Computed values

BiPd₈Mg₂ (space group C2/m); r2SCAN; resistivity times mean free path along worst axis: 24.1 ×10⁻¹⁶ Ω m²
Ga₂Rh₃Fe (space group P4/mmm); r2SCAN; absorption of a small sphere in water (400 to 700 nm): 11 μm²/μm³; absorption of a small sphere in water (700 to 1350 nm): 5.4 μm²/μm³